Relaxed structures from a DFT study of Mg on Al's site at the Al core of the 30° Shockley partial in AlAs (F-43m)

They can include metastable forms and reference structures, such as a clean host or a free molecule. Learned potentials proposed many of the starting structures, and made any amorphous part.

The defect in the dipole's cell (Al287As288Mg, net moment 1 μB), relaxed in r2SCAN:
576
Lattice="21.4726 -19.6914 0.9582 20.3661 19.6914 -0.876 0 0 16.0645" pbc="T T T"
As 12.513 9.413 -0.375
Al 14.85 10.223 -0.256
Al 28.771 10.253 -0.31
As 17.217 6.14 -0.204
As 24.188 6.135 -0.167
Al 19.539 6.953 -0.169
Al 26.496 6.96 -0.223
As 19.516 9.412 -0.188
As 26.467 9.413 -0.231
Al 21.836 10.23 -0.181
As 14.876 12.688 -0.235
As 21.841 12.688 -0.151
Al 17.209 13.507 -0.16
Al 24.158 13.512 -0.178
As 21.945 2.857 -0.083
Al 17.278 3.683 -0.135
Al 24.251 3.68 -0.105
As 17.272 15.969 -0.075
As 24.192 15.97 -0.104
Al 15.19 0.404 0.038
Al 22.071 0.402 0.045
Al 19.61 16.804 -0.05
As 12.932 -0.438 0.092
Al 26.908 -2.876 0.243
Al 12.979 -2.894 0.268
As 29.344 -6.959 0.389
As 31.706 -3.6 0.395
Al 10.739 -6.252 0.464
Al 31.671 -6.093 0.482
As 10.738 -3.843 0.472
As 8.404 -7.001 0.596
Al 6.133 -2.872 0.717
Al 34.098 -2.882 0.776
As 6.213 -0.408 0.877
Al 3.96 0.429 0.949
As 34.44 -0.477 1.074
As 41.276 -0.424 1.06
Al 38.983 0.411 1.113
Mg 32.21 0.623 1.186
As 4.24 2.882 1.2
Al 6.605 3.672 1.274
Al 34.572 3.793 1.428
As 6.657 6.139 1.372
As 34.609 6.231 1.489
Al 9.003 6.922 1.55
As 32.28 3.083 1.64
Al 11.345 10.252 1.611
As 11.431 2.809 1.663
As 13.705 6.131 1.709
Al 29.956 7.018 1.665
As 29.94 9.46 1.681
Al 13.75 3.667 1.782
Al 27.705 3.701 1.83
As 20.707 6.134 1.847
As 27.662 6.156 1.78
Al 16.035 6.948 1.79
Al 23.021 6.952 1.838
As 16.022 9.411 1.765
As 22.993 9.407 1.824
Al 18.35 10.226 1.818
Al 25.306 10.226 1.785
As 18.367 12.688 1.848
As 25.3 12.678 1.815
As 18.457 2.861 1.895
As 25.415 2.858 1.91
Al 20.771 3.677 1.911
Al 20.692 13.51 1.867
As 20.745 15.97 1.948
Al 23.069 16.807 1.928
As 9.536 -0.598 1.997
Al 25.562 0.404 2.04
As 16.301 -0.414 2.09
As 23.261 -0.422 2.058
As 30.125 -0.434 2.085
Al 11.713 0.377 2.058
Al 18.6 0.407 2.053
As 18.766 -16.817 2.187
Al 21.084 -15.987 2.157
As 21.147 -13.527 2.238
Al 21.142 -6.146 2.25
As 21.082 -3.69 2.182
Al 16.426 -2.869 2.204
Al 23.397 -2.878 2.192
Al 16.549 -12.667 2.29
Al 23.472 -12.71 2.25
As 16.541 -10.218 2.321
As 23.491 -10.249 2.28
Al 18.854 -9.411 2.278
Al 25.819 -9.441 2.327
As 18.827 -6.957 2.263
As 25.808 -6.98 2.301
Al 14.176 -6.151 2.34
As 14.128 -3.697 2.289
As 28.095 -3.711 2.286
Al 30.411 -2.849 2.328
Al 28.135 -6.168 2.373
Al 9.554 -2.96 2.448
As 30.495 -10.287 2.47
Al 11.895 -9.437 2.454
As 11.878 -6.994 2.484
As 32.836 -6.957 2.52
Al 7.242 -6.193 2.617
Al 35.182 -6.181 2.726
As 7.252 -3.753 2.684
As 35.235 -3.717 2.808
Al 37.585 -2.888 2.895
Al 7.518 0.4 2.856
As 2.85 -0.42 2.963
Al 0.562 0.418 3.018
As 37.783 -0.424 3.099
Al 35.502 0.442 3.102
As 7.802 2.835 3.285
As 35.673 2.892 3.406
Al 33.438 7 3.519
Al 10.176 3.58 3.6
Al 31.101 3.805 3.633
As 10.18 6.07 3.591
As 12.513 9.41 3.643
As 31.111 6.238 3.668
Al 12.508 6.93 3.693
Al 28.778 10.255 3.701
As 14.945 2.851 3.829
As 17.212 6.131 3.813
As 24.189 6.138 3.846
Al 19.536 6.947 3.848
Al 26.496 6.967 3.791
As 19.515 9.407 3.828
As 26.471 9.419 3.784
Al 14.847 10.224 3.762
Al 21.836 10.227 3.835
As 14.87 12.692 3.786
Al 24.164 13.511 3.838
As 21.946 2.857 3.929
As 28.852 2.888 3.851
Al 17.271 3.672 3.884
Al 24.248 3.682 3.908
As 21.846 12.687 3.865
Al 17.204 13.507 3.856
As 17.259 15.97 3.94
As 24.211 15.973 3.914
Al 22.087 0.402 4.047
Al 28.968 0.438 4.013
Al 19.594 16.802 3.965
As 19.793 -0.42 4.055
As 26.696 -0.427 4.09
Al 15.094 0.399 4.078
As 22.225 -16.812 4.16
Al 17.623 -15.981 4.208
Al 24.559 -15.987 4.172
As 17.606 -3.696 4.206
As 24.577 -3.699 4.223
Al 19.91 -2.875 4.18
As 12.776 -0.429 4.172
As 17.675 -13.52 4.286
As 24.628 -13.526 4.262
Al 19.993 -12.701 4.253
Al 26.965 -12.718 4.328
As 26.993 -10.251 4.349
As 20.005 -10.241 4.284
Al 15.376 -9.423 4.34
Al 22.326 -9.427 4.284
As 15.353 -6.972 4.33
As 22.308 -6.968 4.266
Al 24.631 -6.159 4.295
Al 17.661 -6.15 4.272
Al 12.956 -2.881 4.295
Al 26.899 -2.882 4.259
As 13.069 -10.253 4.429
As 29.336 -6.964 4.407
As 31.675 -3.62 4.403
Al 29.329 -9.442 4.455
Al 10.702 -6.158 4.492
Al 31.665 -6.112 4.499
As 10.659 -3.691 4.512
As 8.399 -6.992 4.609
Al 6.167 -2.896 4.729
Al 34.039 -2.89 4.799
As 6.367 -0.431 4.874
Al 4.06 0.415 4.961
As 34.301 -0.417 5.11
As 41.208 -0.423 5.075
Al 38.917 0.419 5.131
As 4.258 2.874 5.214
Al 6.611 3.679 5.28
As 6.66 6.144 5.384
Al 34.594 3.764 5.453
As 34.589 6.204 5.515
Al 32.232 0.667 5.606
Al 9.005 6.926 5.563
Al 11.346 10.254 5.628
As 11.394 2.782 5.696
As 32.26 3.046 5.659
As 13.694 6.113 5.728
Al 29.945 7.022 5.685
As 29.938 9.46 5.694
Al 13.736 3.644 5.805
As 27.653 6.16 5.797
Al 16.028 6.937 5.806
As 16.019 9.402 5.778
As 22.993 9.404 5.84
Al 18.348 10.221 5.832
Al 25.306 10.219 5.802
As 25.297 12.671 5.835
As 18.466 2.859 5.908
As 25.401 2.86 5.926
Al 20.779 3.676 5.928
Al 27.687 3.709 5.852
As 20.71 6.132 5.862
Al 23.024 6.949 5.855
As 18.366 12.683 5.859
Al 20.691 13.507 5.879
Al 23.063 16.808 5.934
Al 18.631 0.406 6.045
As 20.742 15.968 5.954
As 16.342 -0.424 6.055
As 23.228 -0.428 6.08
As 30.16 -0.418 6.071
Al 25.515 0.405 6.066
As 18.746 -16.813 6.207
Al 21.071 -15.983 6.174
As 21.077 -3.696 6.203
Al 16.442 -2.879 6.207
Al 23.389 -2.882 6.211
Al 11.654 0.373 6.235
As 21.14 -13.523 6.255
Al 16.537 -12.684 6.309
Al 23.466 -12.703 6.268
As 16.532 -10.233 6.342
As 23.491 -10.242 6.297
Al 18.847 -9.42 6.297
Al 25.82 -9.433 6.346
As 18.822 -6.965 6.283
As 25.814 -6.969 6.319
Al 14.189 -6.171 6.343
Al 21.137 -6.152 6.269
As 14.149 -3.718 6.276
As 28.106 -3.684 6.307
Al 11.899 -9.46 6.443
As 11.892 -7.022 6.444
Al 28.143 -6.154 6.393
Al 30.443 -2.874 6.368
As 30.496 -10.285 6.486
As 32.835 -6.955 6.539
Al 7.24 -6.213 6.64
Al 9.545 -3.016 6.622
Al 35.175 -6.158 6.74
As 7.235 -3.77 6.725
As 35.213 -3.683 6.828
Al 37.575 -2.886 6.91
As 2.843 -0.416 6.93
Al 0.555 0.421 6.993
Al 7.361 0.431 6.976
As 37.724 -0.42 7.117
As 9.54 -0.61 7.244
Al 35.433 0.447 7.226
As 7.78 2.855 7.308
As 35.657 2.896 7.454
Al 33.431 7.006 7.549
Al 10.169 3.598 7.631
As 10.174 6.081 7.608
Al 31.085 3.795 7.71
As 31.107 6.23 7.674
Al 12.507 6.934 7.71
As 12.513 9.413 7.658
Al 28.771 10.24 7.719
As 14.969 2.855 7.841
As 17.219 6.137 7.827
Al 26.493 6.958 7.817
As 19.516 9.408 7.843
As 26.466 9.409 7.803
Al 14.848 10.227 7.772
As 14.873 12.696 7.789
As 28.834 2.889 7.861
Al 17.286 3.681 7.896
Al 24.251 3.679 7.936
As 24.186 6.134 7.867
Al 19.541 6.95 7.863
Al 21.835 10.225 7.851
As 21.838 12.682 7.88
Al 17.208 13.507 7.866
Al 24.153 13.502 7.854
As 17.268 15.97 7.944
As 24.175 15.959 7.927
Al 28.957 0.446 8.04
As 21.947 2.855 7.951
Al 19.603 16.805 7.974
As 12.993 -0.465 8.128
As 19.775 -0.418 8.084
As 26.687 -0.425 8.077
Al 15.239 0.41 8.062
Al 22.076 0.4 8.079
As 22.224 -16.811 8.168
Al 17.611 -15.981 8.232
Al 24.56 -15.984 8.181
As 17.599 -3.694 8.227
As 24.576 -3.698 8.239
Al 19.906 -2.874 8.2
As 17.668 -13.522 8.306
As 24.628 -13.524 8.272
Al 19.987 -12.702 8.271
Al 26.966 -12.722 8.345
As 20.003 -10.243 8.302
Al 22.324 -9.428 8.303
As 22.308 -6.969 8.284
Al 24.63 -6.158 8.313
Al 17.656 -6.15 8.291
Al 13.018 -2.927 8.3
Al 26.895 -2.877 8.283
As 26.994 -10.253 8.365
As 13.056 -10.24 8.45
Al 15.369 -9.424 8.36
As 15.346 -6.971 8.352
As 29.337 -6.961 8.425
As 31.689 -3.616 8.437
Al 29.329 -9.44 8.471
Al 10.749 -6.307 8.491
Al 31.667 -6.107 8.519
As 10.781 -3.898 8.496
As 8.405 -7.013 8.625
Al 6.111 -2.898 8.746
Al 34.045 -2.824 8.841
As 6.155 -0.428 8.904
Al 3.916 0.442 8.986
As 41.241 -0.42 9.072
Al 38.946 0.415 9.12
As 34.181 -0.366 9.192
As 4.239 2.887 9.233
Al 6.605 3.677 9.312
As 6.656 6.142 9.408
Al 34.542 3.76 9.499
As 34.587 6.203 9.538
Al 9.002 6.928 9.585
Al 11.347 10.256 9.645
As 11.444 2.815 9.69
As 32.233 3.026 9.679
As 13.709 6.135 9.74
Al 29.949 7.02 9.703
As 29.939 9.459 9.711
As 9.601 -0.618 9.793
Al 13.766 3.673 9.814
As 27.661 6.149 9.818
Al 16.039 6.95 9.82
As 16.024 9.411 9.79
Al 18.351 10.227 9.848
Al 25.308 10.226 9.82
As 25.302 12.68 9.847
As 18.464 2.862 9.927
Al 20.777 3.679 9.947
Al 27.713 3.693 9.899
As 20.709 6.135 9.88
Al 23.024 6.952 9.874
As 22.994 9.408 9.857
As 18.367 12.687 9.875
Al 20.691 13.509 9.897
As 30.073 -0.434 10.028
As 25.418 2.859 9.951
As 20.74 15.969 9.972
Al 23.061 16.805 9.959
As 16.329 -0.418 10.116
As 23.255 -0.423 10.099
Al 11.796 0.395 10.061
Al 18.622 0.409 10.086
Al 25.553 0.404 10.09
As 18.752 -16.816 10.217
Al 21.073 -15.984 10.187
As 21.081 -3.692 10.219
Al 16.445 -2.874 10.235
Al 23.395 -2.879 10.23
As 21.141 -13.524 10.27
Al 16.531 -12.684 10.33
Al 23.467 -12.707 10.284
As 23.49 -10.246 10.313
Al 18.847 -9.419 10.314
As 18.824 -6.963 10.299
As 25.809 -6.974 10.336
Al 21.139 -6.149 10.285
As 14.152 -3.714 10.323
As 28.093 -3.697 10.325
Al 32.207 0.675 10.346
As 16.532 -10.232 10.358
Al 25.818 -9.436 10.362
Al 14.188 -6.168 10.371
Al 28.137 -6.159 10.41
Al 9.576 -3.019 10.429
Al 30.412 -2.846 10.372
As 30.496 -10.282 10.503
Al 11.9 -9.456 10.488
As 11.892 -7.018 10.513
As 32.84 -6.952 10.555
Al 7.246 -6.196 10.646
Al 35.184 -6.164 10.748
As 7.258 -3.749 10.706
As 35.242 -3.698 10.823
Al 7.504 0.399 10.801
Al 37.598 -2.887 10.92
As 2.825 -0.422 10.986
Al 0.547 0.423 11.028
As 37.812 -0.43 11.112
Al 35.518 0.384 11.188
As 7.826 2.818 11.304
As 35.666 2.86 11.455
Al 10.198 3.588 11.638
As 10.183 6.075 11.618
Al 33.436 7.007 11.57
Al 31.145 3.835 11.732
As 31.106 6.265 11.701
Al 12.512 6.935 11.726
As 12.515 9.413 11.675
Al 28.776 10.263 11.731
As 17.216 6.137 11.844
Al 26.499 6.965 11.83
As 26.472 9.419 11.818
Al 14.851 10.223 11.787
As 14.876 12.688 11.802
As 14.955 2.859 11.861
As 28.894 2.867 11.891
Al 17.279 3.678 11.916
As 24.191 6.139 11.882
Al 19.539 6.952 11.88
As 19.517 9.412 11.86
Al 21.838 10.231 11.868
As 21.847 12.692 11.897
Al 17.208 13.505 11.885
Al 24.166 13.516 11.87
As 24.215 15.977 11.939
As 21.951 2.859 11.966
Al 24.255 3.682 11.95
As 17.269 15.966 11.965
Al 19.601 16.802 11.994
As 19.795 -0.418 12.098
As 26.711 -0.421 12.124
Al 15.117 0.407 12.089
Al 22.09 0.404 12.091
Al 29.012 0.397 12.086
As 22.223 -16.808 12.184
Al 17.605 -15.986 12.242
Al 24.557 -15.982 12.206
As 17.607 -3.693 12.246
Al 19.911 -2.873 12.217
As 12.809 -0.433 12.159
As 17.671 -13.524 12.321
As 24.629 -13.521 12.292
Al 19.988 -12.702 12.287
As 20.003 -10.242 12.319
Al 22.325 -9.426 12.319
As 22.308 -6.966 12.301
Al 24.632 -6.156 12.331
Al 17.662 -6.148 12.308
As 24.579 -3.697 12.259
Al 12.966 -2.887 12.312
Al 26.899 -2.873 12.304
Al 26.966 -12.715 12.364
As 26.997 -10.246 12.381
Al 15.377 -9.42 12.379
As 15.355 -6.969 12.371
As 29.346 -6.952 12.439
As 31.707 -3.589 12.434
As 13.071 -10.246 12.472
Al 29.333 -9.433 12.488
Al 10.706 -6.161 12.504
Al 31.674 -6.086 12.53
As 10.67 -3.697 12.505
As 8.399 -6.984 12.64
Al 6.173 -2.886 12.76
Al 34.093 -2.859 12.838
As 6.381 -0.422 12.855
Al 32.303 0.682 12.947
Al 4.066 0.414 12.963
As 41.246 -0.426 13.097
Al 38.968 0.421 13.138
As 34.447 -0.445 13.234
As 4.263 2.872 13.239
Al 6.623 3.661 13.313
As 6.665 6.131 13.41
Al 34.582 3.762 13.497
As 34.601 6.207 13.553
Al 9.008 6.923 13.596
As 11.418 2.806 13.717
As 32.289 3.015 13.714
Al 29.941 7.045 13.714
As 29.935 9.481 13.726
Al 11.346 10.258 13.659
Al 13.747 3.66 13.838
As 13.703 6.126 13.76
As 27.661 6.15 13.83
Al 16.034 6.947 13.838
As 16.022 9.41 13.809
Al 25.308 10.227 13.835
As 18.463 2.863 13.942
Al 27.721 3.69 13.887
As 20.71 6.136 13.895
Al 23.025 6.952 13.888
As 22.994 9.408 13.873
Al 18.35 10.227 13.865
As 18.368 12.689 13.893
As 25.3 12.679 13.866
Al 20.693 13.513 13.912
As 25.42 2.861 13.962
Al 20.776 3.679 13.961
As 20.748 15.973 13.988
Al 23.073 16.812 13.968
As 16.322 -0.416 14.094
As 23.242 -0.423 14.12
As 30.319 -0.348 14.109
Al 18.616 0.409 14.081
Al 25.537 0.406 14.102
As 18.756 -16.81 14.23
Al 21.075 -15.981 14.203
As 21.078 -3.691 14.24
Al 16.43 -2.871 14.24
Al 23.392 -2.878 14.246
Al 11.648 0.382 14.178
As 21.146 -13.52 14.285
Al 16.54 -12.677 14.345
Al 23.47 -12.699 14.3
As 23.496 -10.238 14.329
Al 18.85 -9.415 14.332
As 18.823 -6.959 14.319
Al 21.138 -6.148 14.303
As 14.134 -3.702 14.316
As 28.133 -3.667 14.336
As 16.537 -10.225 14.378
Al 25.826 -9.427 14.378
As 25.824 -6.961 14.35
Al 14.182 -6.154 14.377
Al 28.154 -6.137 14.423
Al 30.464 -2.801 14.384
As 30.498 -10.286 14.516
Al 11.895 -9.434 14.478
As 11.881 -6.994 14.48
As 32.837 -6.951 14.568
Al 9.554 -2.964 14.602
Al 7.242 -6.194 14.675
Al 35.188 -6.185 14.765
As 7.247 -3.753 14.752
As 35.253 -3.73 14.84
Al 37.6 -2.889 14.941
As 9.592 -0.586 14.971
As 2.87 -0.414 14.956
Al 0.577 0.419 15.028
Al 7.427 0.412 14.971
As 37.87 -0.435 15.14
Al 35.603 0.416 15.224
As 7.789 2.846 15.338
As 35.692 2.883 15.474
As 10.177 6.075 15.638
Al 33.434 7.028 15.572
Al 10.173 3.586 15.66
Al 31.131 3.826 15.729
As 31.11 6.259 15.692
Al 12.507 6.934 15.742
As 14.962 2.856 15.876
As 28.877 2.882 15.9
As 19.766 -0.414 16.117
As 26.729 -0.422 16.108
Al 29.021 0.421 16.08
As 22.23 -16.811 16.196
Al 24.567 -15.989 16.212
Al 19.898 -2.869 16.232
Al 17.626 -15.978 16.262
As 17.684 -13.518 16.336
As 24.633 -13.527 16.302
Al 19.998 -12.698 16.303
As 20.01 -10.239 16.333
Al 22.33 -9.424 16.334
As 22.313 -6.965 16.315
Al 24.636 -6.154 16.342
Al 17.652 -6.14 16.323
As 17.59 -3.685 16.261
As 24.585 -3.695 16.269
Al 26.972 -12.726 16.372
As 26.998 -10.255 16.394
Al 15.369 -9.408 16.392
As 15.34 -6.956 16.386
As 13.055 -10.216 16.481
Al 29.333 -9.439 16.501
